1. Fe2Ni3Zn in Pmmm, neutral Zn-on-Ni antisite (next to 8 Fe and 4 Ni), 36-atom cell, from the pure elements: GGA-PBEsol defect formation enthalpy ΔH_f 0.15 eV
2. ordered Hf₀.₅Zr₀.₅O₂ in Pmmn, No. 59: GGA-PBE lattice parameter along the a axis 3.612 angstrom, unit cell dimension b 3.613 angstrom, unit-cell edge length c 10.55 angstrom
3. ordered Sc₀.₅Al₀.₅N in P4/mmm, No. 123: GLLB-SC calculated E_g (direct) 2.253 eV
4. wolfram in Im3̄m, No. 229, (111) face, thickness t = 3.6 Å: DFT-LDA density of states N(E) averaged over approximately E_F ± 0.2 eV 1.700 states/eV per atom
5. beta-calcium digermanide, neutral V_Ca center, 24-site supercell, μ_Ca at the Ca-rich limit: vdW-DF-cx (remark: doubtful: it includes the strain energy of another functional's geometry) defect formation enthalpy ΔH_f 2.77 eV
6. B₂PN in P4̄m2, No. 115: GW (G0W0 from PBE) calculated electronic band gap 1.27 eV
7. Co₃Li₄OF₈ in Cm, No. 8, Mn_Co center (site 2 of 3), substituted fraction x = 1/9: r²SCAN+rVV10 (remark: doubtful: it includes the strain energy of another functional's geometry) substitutional energy -1.21 eV
8. ZnMgHgCdSe₄ in Aem2, No. 39: HSE calculated electronic band gap 1.54 eV
9. Mo2Pt2SSe4Te3 in Pm: rev-vdW-DF2 formation energy per atom -0.24 eV per atom
10. SnZrHfS₆ in P3m1, No. 156, Bi_Zr center, substituted fraction x = 1/4: r²SCAN+rVV10 calculated largest gap near E_F 1.062 eV, calculated highest occupied to lowest unoccupied eigenvalue gap 0.000 eV
11. ZrHfGe₂O₈ in I4̄, No. 82: r²SCAN (remark: doubtful: it includes the strain energy of another functional's geometry) formation energy per atom -2.86 eV per atom
12. ZrSSe in R3m: LDA (VWN) (remark: doubtful) density of states N(E) averaged over approximately E_F ± 0.2 eV 0.190 states/eV per atom
13. KCsS in F4̄3m, No. 216: RPBE atomic volume 43.5 Å^3/atom
14. AlBN₂, C_N center (next to 2 B) in a sheet, substituted fraction x = 1/16: optB88-vdW maximum site-projected spin moment 0.660 μ_B
15. In₆As₂PSb₃ in P31m, No. 157: PBE0 calculated electronic band gap 0.69 eV
16. Sc2GaN3 in Cmc21: HSE calculated electronic band gap 2.15 eV